Simulation summary

cubic Cs2CoF6 (space group Fm-3m, cubic), (3 3 1) surface plane, no spin; r2SCAN; γ_surf 0.17 J/m²
BiAsO4 (space group I41/a), (001) surface; r2SCAN; γ_surf 0.61 J/m²
orthorhombic Ba2AgO3 (space group Immm, orthorhombic), (1 1 0) surface plane; r2SCAN; γ_surf 0.53 J/m²
Y6Ni2Rh (space group Immm), (110) surface, no spin; r2SCAN (remark: perhaps lowered by a distortion); γ_surf 1.11 J/m²
orthorhombic NbNiAl (space group Amm2, orthorhombic), (1 0 0) surface plane; r2SCAN; γ_surf 2.21 J/m²
MgZr3O (space group Cmcm), (130) surface; r2SCAN; γ_surf 1.61 J/m²
LiCaAs (space group Pnma), (102) surface; r2SCAN; γ_surf 0.84 J/m²
monoclinic C6H14N4 (space group C2/c, monoclinic), (1 1 0) surface plane; r²SCAN+rVV10; γ_surf 0.15 J/m²
tetragonal ThMgC (space group P4/nmm, tetragonal), (2 1 0) surface plane; r2SCAN; γ_surf 1.08 J/m²
monoclinic Li5TiAs3 (space group P2_1/c, monoclinic), (1 0 -2) surface plane; r2SCAN; γ_surf 0.59 J/m²
tetragonal Ni6AlGe (space group P4/mmm, tetragonal), (1 1 2) surface plane; r2SCAN; γ_surf 1.95 J/m²
Al(OH)3 (space group P212121), (100) surface; r²SCAN+rVV10; γ_surf 0.96 J/m²
tetragonal AgHg2AlSe4 (space group I-42m, tetragonal), (0 0 1) surface plane; r²SCAN+rVV10; γ_surf 0.25 J/m²
orthorhombic TiP2S6 (space group Fdd2, orthorhombic), (1 0 0) surface plane; r²SCAN+rVV10; γ_surf 0.27 J/m²
tetragonal Ga3AlP4 (space group I-42m, tetragonal), (2 1 1) surface plane; r2SCAN; γ_surf 1.12 J/m²
rhombohedral Pt2Se3 (space group R-3m, rhombohedral), (0001) surface plane; r²SCAN+rVV10; γ_surf 0.22 J/m²